Crystal & Case & Method & Remark & Result \\
\hline
gaseous RhCp(NH3) & name: ammine(cyclopentadienyl)rhodium & PBE0-D3(BJ)//ωB97X-D3(BJ) & not checked against measurements & ionisation energy (vertical) 5.93 eV; AIE 5.67 eV \\
gaseous WF5(OEt) & name: ethoxopentafluorotungsten & r²SCAN-D4//ωB97X-D3(BJ) & not checked against measurements & ionisation energy (vertical) 11.67 eV; E(neutral) − E(anion) with both at the neutral equilibrium geometry 1.42 eV; EA_adiab 2.00 eV; vertical detachment energy of the anion 2.51 eV \\
gaseous PtF6 & name: platinum hexafluoride & B2GP-PLYP-D3(BJ)//ωB97X-D3(BJ) & not checked against measurements; includes a large, rough spin-orbit shift & ionisation energy (vertical) 13.15 eV \\
gaseous Ga(GeH3)Cl2 & name: dichloro(germyl)gallium & PBE0-D3(BJ)//ωB97X-D3(BJ) & not checked against measurements & ionisation energy (vertical) 10.22 eV; AIE 9.49 eV; E(neutral) − E(anion) with both at the neutral equilibrium geometry 0.42 eV; EA_adiab 1.56 eV; vertical detachment energy of the anion 2.59 eV \\
gaseous GeMeF3 & name: trifluoro(methyl)germane & CCSD(T)//ωB97X-D3(BJ) & not checked against measurements & ionisation energy (vertical) 13.31 eV; AIE 12.04 eV; EA_adiab 0.25 eV; vertical detachment energy of the anion 2.70 eV \\
gaseous Si(CF3)3 & name: tris(trifluoromethyl)silicon & B2GP-PLYP-D3(BJ)//ωB97X-D3(BJ) & not checked against measurements & ionisation energy (vertical) 10.40 eV; adiabatic ionization energy (rearranged cation) 6.30 eV; E(neutral) − E(anion) with both at the neutral equilibrium geometry 2.74 eV; vertical detachment energy of the anion 4.27 eV \\
gaseous InF2(OH) & name: difluoro(hydroxo)indium & r²SCAN-D4//ωB97X-D3(BJ) & not checked against measurements & ionisation energy (vertical) 11.90 eV; AIE 11.04 eV; E(neutral) − E(anion) with both at the neutral equilibrium geometry 1.10 eV; EA_adiab 2.15 eV; vertical detachment energy of the anion 3.12 eV \\
gaseous FeOF & name: fluorooxoiron & B2GP-PLYP-D3(BJ)//ωB97X-D3(BJ) & not checked against measurements; a ground state's spin is unsure & ionisation energy (vertical) 11.57 eV; E(neutral) − E(anion) with both at the neutral equilibrium geometry 2.20 eV; EA_adiab 2.26 eV \\